| compound | space group | case | theory | remark | surface energy [J m⁻²] |
|---|---|---|---|---|---|
| (110) zinc blende ZnS surface | F4̄3m | 3.8 Å thick film | PBE+D3(BJ) | doubtful: it includes the strain energy of another functional's geometry | 0.68 |
| Hf2TiCN2 | Imm2 | (010) surface, 6.8 Å film | PET-OMat-S (machine-learned potential) | - | 1.27 |
| (010) IrNiSi₂ surface | Pmc2₁ | 6.0 Å thick film | MACE-MPA-0 (machine-learned potential) | - | 2.39 |
| (101̄1) tellurium-I surface | - | 11.6 Å thick film | DFT-PBE | doubtful: it includes the strain energy of another functional's geometry | 0.31 |